Crystal  Symmetry  System  Theory  Remark  Result
reaction Ir(C2H4)* → Ir* + C2H4* on Ir(111) precovered with 3.9 CO per nm²  -  slab area 1.03 × 10⁻¹⁴ cm² per cell  optB88-vdW//rev-vdW-DF2  the same calculation in rev-vdW-DF2 missed its lab check on clean surfaces' barriers; DFT didn't follow the whole path  intrinsic activation energy of the surface step, from the adsorbed reactant 1.36 eV; E_TS − E(separately adsorbed products) 0.28 eV
anatase TiO2(001) ALD starting surface with 4.7 terminal hydroxyls (OH) per nm²  -  reaction (O)2TiCl2* + H2O → (O)2TiCl(OH)* + HCl (co-reactant's ligand exchange; following O-H* + TiCl4 → O-TiCl3* + HCl and then O-H* + O-TiCl3* → (O)2TiCl2* + HCl; the grafted Ti is bonded to two O of the surface), slab model with a 1.28 nm² lateral cell  r2SCAN+rVV10  not checked against measurements  binding energy before reaction (negative if bound) -0.77 eV; energy change on going from the separated reactants to the separated products 0.19 eV; reaction energy ΔE, separated reactants → adsorbed products (before desorption) -0.20 eV; E_des of the gaseous product 0.40 eV
the aqueous half-reaction [Au(OH)2(H2O)2]⁺ + 2 e⁻ ⇌ [Au(OH)2]⁻ + 2 H2O  -  -  DLPNO-CCSD(T)/CBS//B3LYP-D4 plus ωB97M-V/SMD solvation with no outer waters and a literature proton hydration energy  the same calculation in ωB97M-V/SMD missed its lab check; the method's mean absolute error on like measurements is 0.29 V  standard-state reduction potential referenced to SHE 1.17 V
amorphous In-Ga-Zn-O (In:Ga:Zn = 2:3:1)  -  Ga atom (with a share of the trapped electrons; neighbours O at 1.82, 1.91 and 1.92 Å; nearest metal In at 2.69 Å; 1.37 Å from the defect) at an O vacancy (charge 0; the missing O was bonded to 1 In, 1 Ga and 1 Zn; nearest metals Ga at 1.4 Å, Zn at 2.0 Å, In at 2.0 Å, In at 3.3 Å and Zn at 3.4 Å)  DFT-r2SCAN  not checked against measurements; a learned potential made the glass; with the core hole its sign may differ  initial-state Ga 1s core-level binding energy shift relative to the Ga average in the defect-free film 0.23 eV; Ga 1s binding energy shift without final-state effects, relative to the same atom in the absence of the defect 0.37 eV
amorphous Si3N4, surface groups: 4.3 NH2/nm² + 4.3 NH/nm²  -  inhibitor layer of methanethiol (bound by MeSH + NH2* → CH3S* + NH3), 0.9 molecules per nm² in a 1.16 nm² surface cell  r2SCAN+rVV10  one patch of a glass that a learned potential made; the slab has a lower form; this layer may not form  covered area fraction (van der Waals spheres) 0.16; diameter of the largest gap in the layer 9.6 angstrom; mean height of the topmost atoms of the molecules above the surface 1.5 angstrom
stack of α-In2Se3-type In2S3 (fourfold side up), α-In2Se3-type In2S3 (fourfold side up) and α-In2Se3-type In2S3 (fourfold side down) (bottom to top) in AcBbA BaCcB CaAbC stacking  -  atomic planes listed from the bottom, A/B/C for anions and a/b/c for cations  rev-vdW-DF2 with spin-orbit coupling  not checked against measurements; rough, as the gap is nearly or fully closed  CBM weight on layer 2 from the bottom 5 %; CBM weight on layer 3 from the bottom 5 %
CuAu-ordered Ga0.5Al0.5As  No. 115  Cl interstitial, ordered phase of the alloy  DFT-HSE06  -  shortest Cl–Al bond length, q = +1 2.20 angstrom; shortest Cl–Al bond length, q = -1 2.30 angstrom
F-43m GaAs host with zinc incorporated at 3.12% of the gallium lattice positions (6.9×10²⁰ cm⁻³)  -  periodic dopants in charge state q = 0, undoped lattice parameters from r2SCAN, w/o SOC  HSE06 on r2SCAN geometries  not checked against measurements  valence band maximum relative to the Fermi level 0.226 eV; depth of the Fermi level below the CBM 1.496 eV
(-111)-oriented monoclinic HfO2 after surface hydroxylation (2.3 × 10¹⁴ terminal and 2.3 × 10¹⁴ bridging OH groups/cm²)  -  Cl atom (in Cl3Ti; bonded to Ti, and to Hf of the surface; one of 2 alike) of the adsorbed product of the step O-H* + TiCl4 → O-TiCl3* + HCl, θ = 0.76 nm⁻²  HSE06 ΔSCF on r2SCAN+rVV10 geometries  not checked against measurements; the product may have lower forms  E_B(Cl 2p3/2) − E_B(Cl 2p3/2, Cl bonded to Ti in TiCl4 gas) -2.08 eV
bilayer of WSSe (Se-W-S from the bottom) on WSSe (S-W-Se from the bottom) sliding from AbA BcB to AbA CaC stacking  -  atomic planes listed from the bottom, A/B/C for anions and a/b/c for cations  optB86b-vdW  not checked against measurements; sensitive to the choice of valence shells  shear domain-wall energy per unit length in the FK model 0.913 eV/nm; E_DW (tensile wall, FK model) 1.437 eV/nm; width of a tensile domain wall in the Frenkel–Kontorova model 6.99 nm
gas-phase reaction W2O4Cl4 → 2 WO2Cl2  -  -  optB88-vdW//PBE0-D3(BJ)  not checked against measurements  enthalpy change of dissociation at 298 K 57.0 kJ mol⁻¹
Rh(C2H4)2Cp adsorbed on Rh(211) precovered with 15.7 H per nm²  -  slab area 1.78 × 10⁻¹⁴ cm² per cell  r2SCAN+rVV10//rev-vdW-DF2  the same calculation in rev-vdW-DF2 missed its lab check on clean surfaces; the slab's lower magnetic state isn't used; it binds differently on the clean surface  shift in adsorption energy vs. the clean surface (positive if weaker) 2.38 eV
zinc blende Al0.75Sc0.25N doped with 4.17% Y on the cation sites  -  stress-free, Al34Sc12Y2N48 SQS supercell, one configuration  r2SCAN+rVV10  not checked against measurements  lattice parameter a 4.526 angstrom
clean (110) facet of W  -  reaction Hf(OiPr)4 → Hf(OiPr)3* + OiPr* (Hf(OiPr)4 = tetraisopropoxohafnium) at a full inhibitor layer of butanethiol (bound by BuSH → C4H9* + S* + ½ H2; 2.7 per nm²), 1.48 nm² of surface per supercell  optB88-vdW//r2SCAN+rVV10  not checked against measurements; an unconfirmed saddle; the inhibitors move aside, over an unknown barrier  apparent barrier (transition state vs. separated reactants) -0.34 eV; inhibitor-induced shift in transition-state energy (inhibited minus uninhibited surface, each at its best site) 2.71 eV
α-cristobalite SiO2(101) surface with 4.9 Si-CH3 groups per nm²  -  O atom (in O2; bonded to O, and to C of the surface) of reacted O2 (turned into CH3O2 (with CH3 from the slab, on Si)), θ = 0.61 nm⁻²  PBEsol ΔSCF on r2SCAN+rVV10 geometries  its lab check passed, but had no case like this; other products may be lower; less sure, as electrons probably drifted into a level that the hole pulls down  BE(O 1s) relative to E_vac of the surface prior to adsorption (single-line experimental calibration) 538.87 eV; O 1s core-level shift with respect to the substrate line 2.07 eV
bare cubic TaN(100), distorted  -  C atom (in CH3In; bonded to 3 H and In) of reacted InMe3 (split into CH3In (on Ta) and 2 × CH3 (on Ta)), coverage 0.65 per nm²  r2SCAN on r2SCAN+rVV10 geometries  the thin slab distorts; the surface is metastable, as it has a lower form; other products may be lower; the hole is probably overscreened in this small cell; a charge-transfer final state, so the main line may lie higher  Bader atomic charge q(C) in the core-hole final state, hole charge counted -1.22 e; Bader electron gain ΔN of the adsorbate in response to core ionization (overestimates the transferred charge) 0.71
ZnInGaO4  R3m  Ge on Zn's site, ordered model, charge +2, no free-carrier scattering, 1e20 defects/cm³  r2SCAN + T-matrix and Boltzmann transport  this method missed its lab check on dopants that give free carriers; the real, disordered material conducts heat much less well  average phonon-defect relaxation rate 1/τ at 0.5 THz, mass mismatch only 6.4e-05 ns⁻¹; average phonon-defect relaxation rate 1/τ at 1 THz, mass mismatch only 0.0011 ns⁻¹; average phonon-defect relaxation rate 1/τ at 1.5 THz, mass mismatch only 0.0066 ns⁻¹; average phonon-defect relaxation rate 1/τ at 2 THz, mass mismatch only 0.030 ns⁻¹; average phonon-defect relaxation rate 1/τ at 3 THz, mass mismatch only 0.48 ns⁻¹; average phonon-defect relaxation rate 1/τ at 4 THz, mass mismatch only 1.8 ns⁻¹
Si–C bond scission in SiF3–CH3 (low-k SiCOH cluster model) by HF together with H3O⁺ in water  -  associative reaction path, 1 M etchant as a preformed complex, 3 added explicit waters  DLPNO-CCSD(T)/CBS//B3LYP-D4 plus ωB97M-V/SMD solvation  this method missed its lab check; the change with temperature is unreliable  log10 of the Eyring rate constant per bond (s⁻¹) at 80 °C and 1 M preassociated etchant -12.0
amorphous In-Ga-Zn-O (In:Ga:Zn = 1:1:4)  -  O atom (bonded to 1 Ga and 2 Zn; to 1 In, 1 Ga and 2 Zn without the defect; 2.44 Å from the defect) at an O vacancy (charge +2; the missing O was bonded to 4 Zn; nearest metals Zn at 2.0 Å, Zn at 2.1 Å, Zn at 2.2 Å, Zn at 2.8 Å and Zn at 3.3 Å)  LAK on r2SCAN geometries  such values missed their lab check; a learned potential made the glass  ¹⁷O QCC (C_Q) 3.74 MHz
Si dangling bond backed by two C and one N near the nitrided SiO2/4H-SiC(11-20) interface  -  0.6 Å into the 4H-SiC from interface 2, total charge 0, reaction: Si-H + HF → Si-F + H2  HISS  one path at one site in one model; not checked against measurements  activation energy of the forward reaction 1.52 eV; reverse energy barrier 2.17 eV; total-energy change from initial to final state -0.64 eV
gaseous SiHF2Cl  -  name: chlorodifluorosilane  binary-encounter-Bethe (BEB) theory on Hartree-Fock orbitals with an ωB97M-V threshold  -  total electron ionization (EI) cross-section maximum 7.15 Å²
gaseous CuCp2  -  name: bis(cyclopentadienyl)copper  ωB97M-V//ωB97X-D3(BJ)  -  C 2p character of the excess-electron orbital in the rearranged anion 71 %; Cu 3d character of the excess-electron orbital in the rearranged anion 28 %; square root of the mean-square radius of the rearranged anion's excess-electron orbital 2.5 angstrom
GaN(10-10), with one F on each top Ga and one H on each top N  -  etch step *GaF + *N + HF(g) + H2O(g) → *GaF-F + *N-H + H2O(g) (HF splitting its H-F bond over GaF and N, with H2O as the proton's relay), 0.99 nm² cell  HSE06-D3(BJ)//r2SCAN+rVV10  not checked against measurements  total adsorption energy of both molecules before reaction, negative if bound -1.20 eV; energy change of reaction, separated reactants to products after desorption 0.39 eV; reaction energy before product desorption, relative to the separated reactants 1.16 eV
oxygen-deficient antipolar Pbca HfO2 with cation fractions of 12.5% Al and 6.25% Ge compensated by vacancies at 3.12% of the oxygen positions  -  stress-free, Hf26Al4Ge2O62 SQS supercell, one configuration  DFT (LDA)  not checked against measurements  calculated bandgap (counting any defect levels) 3.95 eV